Simulation summary

Q: What does PBEsol give for In2Mg2I3BrCl2 (Fmmm, no. 69) (remark: doubtful: the cell and its end members may not have kept one structure)?
A: The ΔE_mix vs. P4/mmm MgInBr2Cl and P4/mmm MgInI2Cl is 4.727 meV per atom.